compound; system; functional; remark; Ta 4f7/2 binding energy (referenced to the Fermi level, calibrated to one measured line) [eV]; Ta 4f7/2 BE shift from the substrate signal [eV]
bare (110)-oriented tantalum surface; "surface Ta atom (bonded to H and 10 Ta; level with the adsorbate-free surface's top heavy atom; one of 2 alike) beside reacted MgCp2 (split into C10H8Mg (on Ta) and 2 × H (on Ta)), adsorbed at a surface density of 0.81 × 10¹⁴ per cm²"; RPBE ΔSCF on r2SCAN+rVV10 geometries; "its lab check passed, but had no case like this; other products may be lower"; 21.91; 0.35